Calculated properties

We ran r2SCAN meta-GGA on tetragonal Ba2Zr2O5 (P4/mmm, #123) and found that its mean Bader basin volume (Ba) is 23.7 Å³, its mean Bader basin volume (Zr) is 14.8 Å³ and its mean Bader basin volume (O) is 14.0 Å³.